Computed values

1. monoclinic K2PdBr4Cl2 (C2/m, #12): r2SCAN+rVV10 effective electron mass in the b direction 0.53 m_e, me* (5° from [001]) 0.62 m_e, mn* at 5° to the bc-plane normal 0.88 m_e
2. orthorhombic CaNiSnO(PO4)2 (Pnma, #62): r2SCAN+U effective electron mass in the b direction 0.48 m_e, me* along a 0.64 m_e, electron m* (∥ c) 0.70 m_e
3. orthorhombic Cs3Na2SnP3 (Cmce, #64): r2SCAN+rVV10 me* along a 0.51 m_e, effective electron mass in the b direction 0.89 m_e, electron m* (∥ c) 1.4 m_e
4. rhombohedral SrSe (R3m, #160): r2SCAN+rVV10 effective mass of electrons in the (001) plane 0.48 m_e, electron m* (∥ c) 0.83 m_e
5. orthorhombic RbIn2CrF6 (Pnnm, #58): r2SCAN+U effective electron mass in the b direction 1.1 m_e, me* along a 1.4 m_e, electron m* (∥ c) 1.6 m_e
6. TlAgZrSeS2 (P21/m): DFT (r2SCAN) effective electron mass in the b direction 0.79 m_e, electron m* at 5° relative to [101] 4.5 m_e, electron m* at 3° relative to [10−1] 20 m_e
7. rhombohedral PtS2 (R-3m, #166): r2SCAN+rVV10 effective mass of electrons in the (001) plane 0.36 m_e, electron m* (∥ c) 0.70 m_e
8. rhombohedral Na3PO3S (R3c, #161): DFT (r2SCAN) effective mass of electrons in the (001) plane 0.45 m_e, electron m* (∥ c) 0.41 m_e
9. rhombohedral NaLi2UCl6 (R3, #146): r2SCAN+U electron m* (∥ c) 42 m_e
10. LiHgAsCl6 (C2): r2SCAN+rVV10 electron m* at 4° relative to [101] 0.36 m_e, electron m* at 2° relative to [10−1] 0.82 m_e, effective electron mass in the b direction 1.1 m_e
11. orthorhombic Ag2UW2O10 (Pnma, #62): DFT (r2SCAN) effective electron mass in the b direction 5.2 m_e, me* along a 37 m_e
12. Nb2RuPdSn2 (I-42d): DFT (r2SCAN) effective mass of electrons in the (001) plane 0.60 m_e, electron m* (∥ c) 1.0 m_e
13. monoclinic RuSbO4 (P2_1/c, #14): DFT (r2SCAN) effective electron mass in the b direction 2.0 m_e, electron m* (∥ c) 2.4 m_e
14. monoclinic EuTiO3Br (C2/m, #12): DFT (r2SCAN) effective electron mass in the b direction 3.6 m_e, electron effective mass in a direction tilted 14 degrees from the a axis 6.3 m_e, conduction-band effective mass at 14° from the normal to the (001) plane 14 m_e
15. trigonal K2Pt(SH)6 (P-3, #147): r2SCAN+rVV10 effective mass of electrons in the (001) plane 0.86 m_e, electron m* (∥ c) 4.1 m_e
16. trigonal CsNaHgF6 (P312, #149): DFT (r2SCAN) effective mass of electrons in the (001) plane 18 m_e